Simulation summary

When Sr2MnRh3Sb4 (P-4m2) is calculated with r²SCAN, the electrons per atom (filled shells, Mn 3d) is 5.5, the band centre from the Fermi level (filled shells, Mn 3d) is -3.41 eV, the electrons per atom (filled shells, Rh 4d) is 8.6, the band centre from the Fermi level (filled shells, Rh 4d) is -2.39 eV, the electrons per atom (filled shells, Sb 5s) is 1.6 and the band centre from the Fermi level (filled shells, Sb 5s) is -9.95 eV.